With DFT-PBEsol, we obtain for AgAu$_2$ (No. 12) (remark: without LO-TO splitting) a top optical phonon of 161 cm-1.